First-principles data

Task: estimate the rVV10 result for BiSb3S6 (Cm, no. 8) (at a pressure of 0.5 GPa) (remark: doubtful).
Answer: maximum distance from Bi to its first-shell neighbors 2.924 Å

Q: What does GGA-PBEsol give for Hf3ZrCN2 (I4mm, no. 107) (at the lattice parameters of Hf3NbCN2)?
A: The phonon-limited in-plane resistivity ρab at 300 K is 30.12 μΩ cm, the c-axis ρe-ph at 300 K is 28.09 μΩ cm, the λep is 0.608 and the mean free path of electrons at 300 K is 4.076 nm.